First-principles data

DFT-HSE06 gives V_Al near the interface of coherently strained Al0.5Ga0.5N on GaN(0001) (GaN (000-1) N-face against Al0.5Ga0.5N, interface 2, 6.0 Å into Al0.5Ga0.5N, site bonded to 4 N) (remark: one site in one model; this method missed its lab check) an effective correlation energy U (negative for negative-U behavior), charge state -1 of 0.43 eV and an effective correlation energy U (negative for negative-U behavior), charge state -2 of 0.27 eV.
DFT-r2SCAN predicts that a Ge vacancy near the SiO2/Ge(001) interface (site with 4 bonded Ge neighbours, 2.0 Å into Ge from interface 1) (remark: one site in one model; not converged with the cell's size; the same calculation in HSE06 missed its lab check) has an effective correlation energy U (negative for negative-U behavior), charge state -1 of -0.01 eV, an effective correlation energy U (negative for negative-U behavior), charge state -2 of 0.85 eV and an effective correlation energy U (negative for negative-U behavior), charge state -3 of 0.87 eV.
DFT-HSE06 gives O interstitial near the amorphous HfO2/amorphous In2O3 interface (2.5 Å from interface 1 in a-HfO2, coordinated by 2 Hf and 1 O in the +2 charge state and by 3 Hf in the -2 charge state) (remark: one site in one model; its depth differs with its charge; this method missed its lab check) an effective correlation energy U (negative for negative-U behavior), charge state +1 of -0.87 eV.
DFT-HSE06 predicts that interstitial H near the interface of GeO2 on Ge(110) (5.6 Å into the amorphous GeO2 from interface 2, bonded to 1 O at charge +1, bonded to 1 O at charge -1) (remark: one site in one model; its rebonding leaves an atom further out short of a bond; the H stays a proton, with its electrons on the stack's own atoms; this method missed its lab check) has an effective correlation energy U (negative for negative-U behavior), charge state 0 of -0.44 eV.
TASK gives near-interface H interstitial in the o-HfO2(100)/a-SiO2 stack (z = 6.4 Å into a-SiO2 (z = 0 at interface 1), nearest bonded atoms 1 O at q = +1 and 1 Si at q = -1) (remark: one site in one model; the H stays a proton, with its electrons on the stack's own atoms; its depth differs with its charge; the same calculation in HSE06 missed its lab check) an effective correlation energy U (negative for negative-U behavior), charge state 0 of -0.39 eV.
TASK predicts that an O vacancy near the SiO2 interface on the polar faces of 4H-SiC (model 3) (1.1 Å deep in amorphous SiO2 measured from interface 1, SiO2 on the (0001) Si face of 4H-SiC, site bonded to 2 Si atoms) (remark: one site in one model; the same calculation in HSE06 missed its lab check) has an effective correlation energy U (negative for negative-U behavior), charge state +1 of -0.15 eV and an effective correlation energy U (negative for negative-U behavior), charge state 0 of 3.29 eV.
HISS gives interstitial H in the near-interface region of the Al2SiO5/GaN(0001) system (amorphous Al2SiO5 side of interface 2, 3.3 Å in, GaN N face (000-1), bonds to 1 O when q = +1, to 2 Al when q = -1) (remark: one site in one model; includes a wider rearrangement of the stack; not converged with the cell's size; the same calculation in HSE06 missed its lab check) an effective correlation energy U (negative for negative-U behavior), charge state 0 of -4.54 eV.
DFT-r2SCAN predicts that an O vacancy near the interface of Hf0.5Zr0.5O2/SiO2 on the (001) surface of Si (2.7 Å into the amorphous Hf0.5Zr0.5O2 from interface 2, the first interface of SiO2 with Hf0.5Zr0.5O2, at a site bonded to 1 Hf + 2 Zr) (remark: one site in one model; includes a wider rearrangement of the stack; not converged with the cell's size; a lower structure may be missing; the same calculation in HSE06 missed its lab check) has an effective correlation energy U (negative for negative-U behavior), charge state +1 of -0.13 eV.
HISS gives near-interface Ga vacancy in a pseudomorphic In0.5Ga0.5As/InP(001) heterostructure (d = 8.1 Å from interface 1 into In0.5Ga0.5As, NN: 4 As) (remark: one site in one model; the defect moves or rebonds away from this site; not converged with the cell's size; a broken-symmetry spin state; the same calculation in HSE06 missed its lab check) an effective correlation energy U (negative for negative-U behavior), charge state 0 of -0.55 eV.
DFT-r2SCAN gives V_Ga near the interface of Al2O3 on Ga-terminated GaAs(001) (9.0 Å into the GaAs from interface 2, the lower cation-terminated (001) face of GaAs against Al2O3, at a site bonded to 4 As) (remark: one site in one model; the defect moves or rebonds away from this site; not converged with the cell's size; the same calculation in HSE06 missed its lab check) an effective correlation energy U (negative for negative-U behavior), charge state 0 of -0.97 eV and an effective correlation energy U (negative for negative-U behavior), charge state -1 of 0.54 eV.
HISS gives interstitial carbon close to the interface of Al2O3 with the (0001) face of 4H-SiC (0.7 Å into the amorphous Al2O3 from interface 1, the Si face, (0001), of 4H-SiC against Al2O3, bonded to 1 C + 3 Si at charge +2, bonded to 4 Si at charge -2) (remark: one site in one model; includes a wider rearrangement of the stack; the defect moves or rebonds away from this site; not converged with the cell's size; its depth differs with its charge; the same calculation in HSE06 missed its lab check) an effective correlation energy U (negative for negative-U behavior), charge state 0 of 1.07 eV.
DFT-r2SCAN predicts that near-interface V_Al, Si3N4 on the polar faces of Al0.25Ga0.75N (at 5.8 Å into Al0.25Ga0.75N off interface 1, the Al0.25Ga0.75N (0001) metal-polar face bordering Si3N4, with bonds to 4 N) (remark: one site in one model; the defect moves or rebonds away from this site; the same calculation in HSE06 missed its lab check) has an effective correlation energy U (negative for negative-U behavior), charge state +2 of -0.14 eV, an effective correlation energy U (negative for negative-U behavior), charge state +1 of -0.40 eV and an effective correlation energy U (negative for negative-U behavior), charge state 0 of 1.04 eV.
HISS gives Hf-site Zn near the a-HfO2/a-InGa3Zn2O8 interface (interface 2, depth 0.9 Å into a-HfO2, 6 oxygen neighbors) (remark: one site in one model; includes a wider rearrangement of the stack; involves a charge at which the stack's own anions bond to each other; not converged with the cell's size; the same calculation in HSE06 missed its lab check) an effective correlation energy U (negative for negative-U behavior), charge state +1 of -0.92 eV and an effective correlation energy U (negative for negative-U behavior), charge state 0 of 1.97 eV.
DFT-HSE06 gives In-site W near the a-HfO2/a-In3GaZn2O8 interface (interface 2, depth 0.7 Å into a-In3GaZn2O8, 6 oxygen neighbors) (remark: one site in one model; includes a wider rearrangement of the stack; not converged with the cell's size) an effective correlation energy U (negative for negative-U behavior), charge state +2 of -1.37 eV.
DFT-r2SCAN predicts that interstitial H near the Ge(001)/HfO2 interface (upper (001) Ge/HfO2 face, interface 1, 7.0 Å into Ge, bonded to 2 Ge (charge +1) or 1 Ge (charge -1)) (remark: one site in one model; the same calculation in HSE06 missed its lab check) has an effective correlation energy U (negative for negative-U behavior), charge state 0 of -0.20 eV.
DFT-r2SCAN gives O interstitial near the amorphous Al2O3/amorphous SiO2 interface (in Al2O3 (amorphous), d = 2.6 Å from interface 1, bonded neighbours 1 Al + 1 Si and 1 Al + 1 Si in charge states +1 and -2, respectively) (remark: one site in one model; includes a wider rearrangement of the stack; the defect moves or rebonds away from this site; not converged with the cell's size; an unsure charge correction; its depth differs with its charge; the same calculation in HSE06 missed its lab check) an effective correlation energy U (negative for negative-U behavior), charge state -1 of 0.72 eV.